First-principles data

Calculations on IrPt4 in I4/m (-1% uniaxial strain along [110]) with PBEsol yield a volume of 15 Å³/atom.
Calculations on Y$_2$LuAlO in P4/mmm, no. 123 (at a pressure of 15 GPa) with HSE06 yield a volume of 18 Å³/atom.
Calculations on Al₄TeSeS₂Br₄ in P1 with SCAN+rVV10 yield a volume of 28 Å³/atom.
Calculations on CsNa$_2$LaI$_6$ in R3, no. 146 with PBEsol yield a volume of 44 Å³/atom.
Calculations on Ag2Zn in Fmmm with PBEsol yield a volume of 16 Å³/atom.
With LDA, we obtain for Cd$_2$OS in P3m1, no. 156 (at a pressure of 2 GPa) a volume of 19 Å³/atom.
Calculations on Ti4S3Se3Te2 in P3m1 with r2SCAN+rVV10 yield a volume of 23 Å³/atom.
With PET-OMAD-S (machine-learned potential), we obtain for Mo$_2$W$_5$ in R$\bar{3}$m, no. 166 a volume of 16 Å³/atom.